First-principles data

r2SCAN ΔSCF on r2SCAN+rVV10 geometries gives a Cl atom (in BCl2; bonded to B; one of 2 alike) of reacted BCl3 (split into BCl2 (on Ge) and Cl (on Ge)) on adsorbate-free Ge(100) with buckled Ge-Ge dimers in a p(2×2) arrangement (areal coverage of 0.78 per square nanometer) (remark: not checked against measurements; other products may be lower) an initial-state part of the Cl 2p3/2 shift (relative to Cl bonded to B in gaseous BCl3) of -0.07 eV.

r2SCAN+rVV10 gives an antiparallel bilayer of SnS2 on GaSe sliding from AbbA BaC to AbbA CbA stacking (stacking written from the bottom layer up, anion sites capitalized, lattice mismatch fully accommodated by strain) (remark: not checked against measurements) a sliding barrier (out of AbbA BaC stacking) of 15.75 meV per unit cell, a sliding barrier per area (out of AbbA BaC stacking) of 1.326 meV/Å² and a sliding barrier (out of AbbA CbA stacking) of 14.59 meV per unit cell.

ωB97M-V//PBE0-D3(BJ) predicts that the gas-phase reaction Mo(OMe)5 → MoH(OMe)4 + HCHO (remark: not checked against measurements) has a reaction enthalpy at 298 K of 189.9 kJ/mol, a Gibbs energy of reaction at 298 K and 1 bar of 141 kJ/mol, a Gibbs energy of reaction at 500 K and 1 bar of 106 kJ/mol and a Gibbs energy of reaction at 700 K and 1 bar of 73 kJ/mol.

HSE gives N on O's site in amorphous In-Zn oxide (In:Zn = 1:5) (at an O site originally bonded to Zn at 1.94 Å, Zn at 1.94 Å, Zn at 2.03 Å, Zn at 2.14 Å) (remark: a learned potential made the glass; not checked against measurements, and a related check on crystals missed; one site in one model) a reaction energy of filling the O vacancy (negative if favourable) (from ½N2, charge 0 when empty and -1 when filled, Fermi level at the conduction band minimum) of 1.26 eV and a reaction energy of filling the O vacancy (negative if favourable) (from ½N2, charge +2 when empty and -1 when filled, Fermi level at the conduction band minimum) of 2.03 eV.

r2SCAN on r2SCAN+rVV10 geometries gives a C atom (bonded to 2 H, O and C) of intact adsorbed EtOH on clean monoclinic HfO2(-111) slab (areal coverage of 0.76 per square nanometer) a Bader charge of C (ground state) of 0.51 e, a Bader charge of C (with the core hole, counting its charge) of -0.57 e and an adsorbate's gain of Bader electrons with the core hole (which overstates the charge transfer) of 0.15.

HSE06 ΔSCF on r2SCAN geometries predicts that C at the Si position adjacent to a Li interstitial in quartz (silicon(IV) oxide) [P3221] (charge -1, atom: C with 2 O at 1.33 to 1.36 Å, part of the defect) (remark: such values missed their lab check) has a core-level C 1s binding-energy shift (relative to C on Si's site at charge 0) of -5.43 eV.

r²SCAN predicts that a Ga atom (bonded to 5 O; 3.33 Å from the defect) at interstitial H (charge +1; as a hydroxyl; nearest metals Ga at 2.4 Å, Ga at 2.5 Å, In at 2.7 Å, Ga at 2.8 Å and Ga at 3.0 Å) in amorphous In-Ga mixed oxide with a molar In-to-Ga ratio of 1:5 (remark: not checked against measurements; a learned potential made the glass; without the cell's charged background, about 0.2 eV higher per unit of positive charge; with the core hole its sign may differ) has an initial-state Ga 1s binding-energy shift (relative to its element's mean in the defect-free film) of 0.35 eV and an initial-state Ga 1s binding-energy shift (relative to the same atom without the defect) of 0.09 eV.

DD-PBE0 gives N_O in amorphous In-Zn oxide (In:Zn = 1:3) (on a fourfold-coordinated O site with Zn (1.95, 1.99, 2.04 Å) and In (2.08 Å) neighbors in the pristine host) (remark: a learned potential made the glass; not checked against measurements, and a related check on crystals missed; a single hole may be bound too weakly; one site in one model; may include the glass's own relaxation) an effective correlation energy U of -0.42 eV.

DD-PBE0 on HSE06 geometries gives C on N's site in wurtzite AlN [P63mc] (charge 0, spin 1/2, about Cs symmetry, nucleus: Al with 3 N at 1.87 to 1.89 Å and 1 C at 2.03 Å, 2.03 Å from the atom with the most spin) a quadrupole coupling eQVzz/h of ²⁷Al of 8.92 MHz and a net spin on the atom (in its Voronoi cell) of 0.080 electrons.

r2SCAN+rVV10 predicts that the band of the symmetric C-H stretch of CH3 bonded to Si (3 modes per cell) at the reacting site after the step O-H* + SiMe3(NMe2) → O-SiMe3* + HNMe2 on (0001) facet of hexagonal wurtzite ZnO hydroxylated to 5.6 bridging OH sites per nm² (slab model with a cell area of 1.1 nm²) (remark: such values missed their lab check in r2SCAN+rVV10; the slab has an unscreened polarization field; the product may have lower forms) has a harmonic wavenumber of the band's lowest mode of 2982 cm-1 and a harmonic wavenumber of the band's highest mode of 3004 cm-1.

r²SCAN gives a free-standing 0.23 nm thick (110) film of moly disilicide (MoSi2) [I4/mmm] (1 monolayer) (remark: this method missed its lab check on elements' work functions; magnetic here, unlike the bulk, perhaps spuriously) a work function of 4.69 eV.

rev-vdW-DF2 predicts that ZnCl* → Zn* + Cl* on Ru(0001) (remark: this method missed its lab check; the top lies below the separated reactants or products) has an activation barrier from the adsorbed reactant of -0.01 eV.

CCSD(T)//ωB97X-D3(BJ) predicts that dissociative electron attachment to gas-phase SnF2Br yielding Br⁻ and SnF2 (remark: not checked against measurements) has a thermochemical threshold energy at 0 K of -2.27 eV.

ωB97M-V/SMD//B3LYP-D4 gives Si–F cleavage through HF-assisted water attack on Si(OH)2F-F in aqueous solution (1 M etchant, 3 more waters treated explicitly, associative channel) (remark: this method missed its lab check) a gas-phase electronic part of the Gibbs energy barrier at 25 °C of 45.2 kJ/mol, a continuum solvation part of the Gibbs energy barrier at 25 °C of -41.4 kJ/mol, a zero-point part of the Gibbs energy barrier at 25 °C of 1.3 kJ/mol, a thermal enthalpy part of the Gibbs energy barrier at 25 °C of -1.7 kJ/mol and an entropic (-TΔS) part of the Gibbs energy barrier at 25 °C of 53.9 kJ/mol.

r2SCAN+rVV10 predicts that F on S's site in free-standing monolayer WSSe (Janus 2H) (remark: such values missed their lab check) has a transition level above valence band (+1/0) of 0.96 eV, a transition level below conduction band (+1/0) of 0.89 eV, a transition level relative to the vacuum level (+1/0) of -4.71 eV, a transition level above valence band (0/-1) of 1.97 eV, a transition level below conduction band (0/-1) of -0.12 eV and a transition level relative to the vacuum level (0/-1) of -3.70 eV.

scalar-relativistic r2SCAN predicts that an isolated pair of neutral He and Ir atoms (lowest electronic state found, positive if the Ir end is positive) has a dipole moment (1.4 Å apart) of 0.11 D, a dipole moment (1.5 Å apart) of -0.12 D, a dipole moment (1.6 Å apart) of -0.47 D, a dipole moment (1.8 Å apart) of -1.50 D, a dipole moment (2 Å apart) of -1.13 D and a dipole moment (2.2 Å apart) of -0.88 D.